Calculated properties

[optB88-vdW//rev-vdW-DF2] reaction Mo(CH2CHCH2)Cp(CO)2* → MoCp(CO)2* + CH2CHCH2* on Mo(321) precovered with 1.8 CH2CHCH2 per nm², 1.67 nm² cell (remark: the same calculation in rev-vdW-DF2 missed its lab check on clean surfaces' barriers; the barrier may be far too high, as the path may not begin at the reactant's lowest pose; the layer rearranges into a higher form than its reference, and a lower one may exist; the search may have missed a lower arrangement of the layer; the saddle is mainly another motion than the bond's breaking): transition-state energy relative to the gas-phase reactant = -3.68 eV
[HSE] zinc-blende ZnSe [F-43m], Mo on Zn's site (remark: less sure for a partly filled d or f shell; the host's gap may be too narrow): (2+/+) charge transition level above the VBM = 0.74 eV, (2+/+) charge transition level below the CBM = 1.68 eV
[HSE06-D3(BJ)//r2SCAN+rVV10] fluorinated anatase TiO2(101), with 10.3 F per nm², reaction Ti(NMe2)* + F* + Ga(NMe2)3(g) → Ti(NMe2)2* + GaF(NMe2)2(g) at a top Ti atom (originally bonded to 4 O and 2 F), 1.16 nm² cell (remark: not checked against measurements; a state may be metastable): reaction energy of the ligand's uptake = 0.32 eV
[rev-vdW-DF2] atomic fluorine occupying a subsurface interstice of the stepped Rh(211) facet, 1.4 F atoms/nm², most stable site 2.15 to 4.3 Å deep (remark: metastable, as a structure with a displaced host atom lies lower): height of the fluorine atom over the uppermost atoms of the pristine surface = -2.95 Å, distance from the fluorine atom to its nearest rhodium neighbor = 1.98 Å, Bader net atomic charge Q(F) = -0.62 e
[LAK on r2SCAN geometries] amorphous Ga-Zn mixed oxide with a molar Ga-to-Zn ratio of 1:2, Zn atom (bonded to 4 O at 1.91 to 2.09 Å), defect-free, quenched sample 5 (remark: such values missed their lab check; a learned potential made the glass): ⁶⁷Zn quadrupolar coupling constant C_Q = -14.2 MHz
[PBEsol on HSE06 geometries] 3C-SiC, silver at the silicon position, 3C polytype, charge -2, spin 1/2, about C3v symmetry, nucleus: C with 3 Si at 1.80 to 1.81 Å and 1 Ag at 2.15 Å, 3.51 Å from the atom with the most spin, mean of 3 alike (remark: a mean over unlike nuclei or directions): ¹³C Fermi contact term a = 3.12 MHz, dipolar part of the ¹³C hyperfine interaction, (A∥ − A_iso)/2 = 5.26 MHz, Voronoi atomic spin population ρ = 0.062 electrons
[transition-state theory on r2SCAN+rVV10] otherwise H-covered Si(001)-2×1, reaction Si3H8(g) → Si3H7* + H* (dissociative adsorption) at neighbouring atoms of two dimers in one row (bare Si and bare Si), 2.36 nm² cell (remark: this method missed its lab check on barriers): log10[k(800 °C)/s⁻¹], starting from the adsorbed state = 12.0, log10[k(1000 °C)/s⁻¹], starting from the adsorbed state = 12.1
[binary-encounter-Bethe (BEB) theory on Hartree-Fock orbitals with an ωB97M-V threshold] gaseous SnH2(OH2), name: aquadihydridotin (remark: this method missed its lab check): peak electron-impact total ionization cross section (TICS) = 7.81 Å²